A substitutional Nb impurity at the Ti site in tetragonal AlPtRuTi (P4mm, No. 99) (1/8 substitution) was studied in LDA, where its D(E) averaged from about 0.4 eV below to about 0.4 eV above E$_F$ equals 0.672 states/eV per atom.
A substitutional Br impurity at the Se site (site 3 of 4) in trigonal MoW$_3$S$_2$Se$_4$Te$_2$ (P3m1, No. 156) (1/12 substitution) was studied in TASK (remark: doubtful), where its calculated widest DOS gap near the Fermi level E$_F$ equals 0.338 eV.
A substitutional Ge impurity at the N site (site 1 of 8) in rhombohedral ordered Sc$_{0.5}$In$_{0.5}$N (R3m, No. 160) (1/24 substitution) was studied in r²SCAN, where its lattice parameter a equals 3.281 Å, its unit-cell parameter c equals 63.62 Å, its average of the 6 shortest interatomic distances from the doping site equals 2.507 Å and its volumetric strain based on volume per atom equals 3.031 %.
Within r²SCAN, the neutral As self-interstitial in orthorhombic AlGa$_3$P$_2$As$_2$ (Amm2, No. 38) (32-atom supercell) is found to have a displacement d$_{max}$ of the most displaced host atom of 1.078 Å.